At the r2SCAN meta-GGA level, B₁₀CaLa₂O₁₉ [C2] shows an electrons per atom (filled shells, O 2p) of 4.9 and a band centre from the valence band top (filled shells, O 2p) of -2.95 eV.
According to r2SCAN+rVV10, Cs₃Sc₂Se₆Y [C2/m] has an electrons per atom (filled shells, Cs 5p) of 6.0, a band centre from the valence band top (filled shells, Cs 5p) of -8.63 eV, an electrons per atom (filled shells, Y 4d) of 1.8, an electrons per atom (filled shells, Sc 3d) of 1.6, an electrons per atom (filled shells, Se 4p) of 4.9 and a band centre from the valence band top (filled shells, Se 4p) of -1.73 eV.